According to HSE06 at r2SCAN's lattice, the (Hᵢ + Mg_Si) complex in α-quartz silicon(IV) oxide (charge -1, C1 symmetry, local vibrational mode: the 3rd highest of 3, mostly of atoms other than the defect's H, in a phonon gap) (remark: its lab check passed, but had no case like this) has a harmonic mode frequency ω (72-site supercell, Brillouin zone sampled at one point) of 923 cm⁻¹. At the LAK on r2SCAN geometries level, an O atom (bonded to 2 In and 2 Zn; 3.83 Å from the defect) at an O vacancy holding one H (charge +1; as H on metal; the missing O was bonded to 1 In, 1 Ga and 2 Zn; nearest metals Zn at 1.6 Å, In at 2.2 Å, Zn at 2.6 Å, Ga at 3.1 Å and In at 3.4 Å) in a-InGaZnO₄ cooled at a rate of 270 × 10¹² K/s (remark: such values missed their lab check; a learned potential made the glass; includes a lasting rearrangement of the glass; the sign means little, as η is near 1) shows a ¹⁷O C_Q of -2.79 MHz. According to rev-vdW-DF2, the reaction RuCp2* + O* → Ru(cyclo[CCHCHCHCH])(Cp)* + OH* on Ru(0001) precovered with 10.1 O per nm² (surface cell area 1.59 nm²) (remark: this method missed its lab check on clean surfaces' barriers; the clean surface was searched harder than the layer; it binds differently on the clean surface; the clean surface's cell may differ in width) has a ΔΔE_TS (covered − clean, each vs. gas phase) of 1.46 eV. At the r2SCAN ΔSCF on r2SCAN+rVV10 geometries level, a surface Mo atom (bonded to 10 Mo, and to C of the adsorbate; level with the adsorbate-free surface's top heavy atom; one of 5 alike) beside reacted GaMe3 (split into CH3Ga (on Mo) and 2 × CH3 (on Mo)) on clean Mo(110) surface (adsorbed at an areal density of 0.89/nm²) (remark: its lab check passed, but had no case like this; other products may be lower) shows a Mo 3d5/2 binding energy (referenced to the Fermi level, calibrated to one measured line) of 227.74 eV, a binding energy offset of the molybdenum 3d5/2 photoemission peak from the substrate's own peak of -0.15 eV, an initial-state contribution to the Mo 3d5/2 core-level shift relative to the substrate peak of -0.01 eV and a final-state component of the Mo 3d5/2 CLS (referenced to the substrate line) of -0.14 eV.